Task: estimate the r2SCAN result for the (001) surface of CuAuSeS3 (space group P21/m) (ending in S over Cu, from the bulk band edges).
Answer: conduction band minimum below the vacuum level 4.7 eV

Q: What does HSE06 give for the InMoO4(111) surface (space group Cmmm, No. 65) (O termination above O and InMo, from the bulk band edges)?
A: The conduction band minimum below the vacuum level is 4.2 eV.

Q: What does HSE06 give for the In2AlAs3(116) surface (space group I-4m2, No. 119) (In2AlAs3 termination above In2AlAs3, from the bulk band edges)?
A: The conduction band minimum below the vacuum level is 4.2 eV.

Task: estimate the HSE06 result for the Ba2P2TeO9(001) surface (space group P-1, No. 2) (Te termination above O, from the bulk band edges).
Answer: conduction band minimum below the vacuum level 1.8 eV

Q: What does HSE06 give for the Cu2InGaSe4(101) surface (space group I-4, No. 82) (Cu termination above Se, from the bulk band edges)?
A: The conduction band minimum below the vacuum level is 4.5 eV.

Task: estimate the r2SCAN+rVV10 result for the (001) surface of AsSe2 (space group C2/m) (ending in Se over AsSe, from the bulk band edges).
Answer: conduction band minimum below the vacuum level 4.2 eV

Task: estimate the r2SCAN result for a (010) slab of BiCd2O2(AsO4) (space group Cmc21, No. 36) (2 O termination above OAs, from the bulk band edges).
Answer: conduction band minimum below the vacuum level 4.3 eV

Task: estimate the HSE06 result for the LiBa2Cu3O6(111) surface (space group Fmmm, No. 69) (O termination above LiCu2O3, from the bulk band edges).
Answer: conduction band minimum below the vacuum level 3.7 eV

Task: estimate the HSE06 result for the erbium hydroxide(10-11) surface (space group P63/m, No. 176) (half a plane of H termination above O, half a plane of H and O, from the bulk band edges) (remark: 4f levels left out).
Answer: conduction band minimum below the vacuum level 0.5 eV

Task: estimate the r2SCAN result for the Sr4AlNbO8(102) surface (space group P21/c, No. 14) (O termination above Nb, from the bulk band edges).
Answer: conduction band minimum below the vacuum level 1.9 eV

Q: What does HSE06 give for the Sr2RhF8(20-1) surface (space group C2/m, No. 12) (F termination above F and Sr, from the bulk band edges)?
A: The conduction band minimum below the vacuum level is 7.3 eV.

Task: estimate the r2SCAN+rVV10 result for the Mg2CdZnSe4(110) surface (space group I-42m, No. 121) (Se termination above 2 Mg, from the bulk band edges).
Answer: conduction band minimum below the vacuum level 3.9 eV